With HSE06+D3, we obtain for WMoSe4 (space group Cm) a shortest bond length from W to its first coordination sphere of 2.507 Å and a first-shell W bond distance (max.) of 2.513 Å.
Calculations on triclinic Mo3WO12 (molybdenum tungsten oxide) (space group P1) with DFT (r2SCAN) (remark: doubtful: two programs disagree under PBEsol) yield a shortest bond length from W to its first coordination sphere of 1.742 Å and a first-shell W bond distance (max.) of 2.252 Å.